Simulation summary

| Crystal | Symmetry | System | Method | Remark | WF [eV] |
|---|---|---|---|---|---|
| Hf2CN(101) slab | #141 | 8.1 Å film | DFT (r2SCAN) | - | 2.29 |
| Mo3Ta2S5Se5 | #8 | nanosheet, 1 layer | DFT (r2SCAN) | doubtful | 5.66 |
| Au3Cu2In intermetallic | #65 | (010) slab, 6.5 Å film | DFT-PBEsol | doubtful | 4.57 |
| titanium manganese antimonide TiMnSb | #62 | (100) slab, 13.4 Å film | r2SCAN+rVV10 | doubtful | 3.79 |
| Mg3Ir2RhIn3 intermetallic | #189 | (10-10) slab, 6.6 Å film | hybrid DFT (HSE06) | doubtful: the k-mesh, or the interpolation on it, may be too coarse | 4.13 |
| SnSi6C(010) slab | #8 | 9.1 Å film | DFT-PBEsol | - | 4.71 |
| silver molybdenum bromide Ag2MoBr6 | - | neutral molybdenum antisite on the silver site in a sheet, 36-atom cell | DFT (r2SCAN) | - | 6.22 |
| LaPtAuAl2 intermetallic | #129 | (100) slab, 6.6 Å film | GAM | - | 3.64 |
| Sc2Zn2Sn intermetallic | - | slab model of the (100) surface, about 10 Å thick (on the ordered crystal's own axes) | DFT (LDA) | - | 3.75 |
| ytterbium trialuminide(111) slab | #221 | 9.7 Å film | MS-B86bl | - | 3.51 |
| zirconium vanadium carbide ZrV3C4 | #166 | (11-20) slab, 4.5 Å film | r2SCAN+SOC | - | 4.04 |
| Ir4CuGa3 intermetallic | #139 | (100) slab, 10.6 Å film | DFT (r2SCAN) | - | 5.11 |
| Rh4Ni intermetallic | #87 | (101) slab, 9.4 Å film | DFT (r2SCAN) | - | 4.58 |
| SrMgAg5 intermetallic | #119 | (100) slab, 10.8 Å film | r2SCAN+SOC | - | 3.86 |
| Mo3Co2NiSi3 | P3m1 | (11-20) surface, 3.8 Å film | DFT (r2SCAN) | - | 4.35 |
| Ba2Rh intermetallic | #136 | (101) slab, 7.7 Å film | DFT (r2SCAN) | - | 1.98 |
| TiPd2Sn intermetallic | #139 | (100) slab, 8.5 Å film | DFT (r2SCAN) | - | 4.49 |
| Ni3AgSn3 intermetallic | #8 | (010) slab, 4.1 Å film | r2SCAN+rVV10 | - | 4.56 |
| La3Zn2Al intermetallic | #123 | (110) slab, 5.2 Å film | DFT (r2SCAN) | - | 2.77 |
| cobalt manganese sulfide CoMnS3 | #11 | (100) slab, 11.3 Å film | DFT-PBEsol | - | 5.47 |
| Sr2Pt2In | C2/c | (100) surface, 5.0 Å film | DFT-PBEsol | - | 2.71 |
| lanthanum hafnium arsenide La4HfAs5 | #79 | (100) slab, 9.4 Å film | DFT-PBEsol | - | 3.22 |
| Zn4Rh2GeSi(11-20) slab | #187 | 6.1 Å film | optB88-vdW | - | 4.91 |
| vanadyl molybdate(010) slab | #8 | 5.6 Å film | DFT-PBEsol | - | 5.38 |